[optB88-vdW//rev-vdW-DF2] NH3 on Cp-precovered Mo(110) (1.7 Cp/nm²), in-plane cell area 1.75 nm² (remark: the same calculation in rev-vdW-DF2 missed its lab check on clean surfaces; the clean surface's cell may differ in width): ΔΔE_ads vs. clean surface (positive = weaker binding) = 0.20 eV
[r²SCAN+rVV10//rev-vdW-DF2] NH3 adsorbed on Ru(0001) precovered with 1.3 dmbd per nm², 1.59 nm² cell, dmbd: 2,3-dimethylbutadiene (remark: the same calculation in rev-vdW-DF2 missed its lab check on clean surfaces; the clean surface's cell may differ in width): ΔΔE_ads vs. clean surface (positive = weaker binding) = 0.22 eV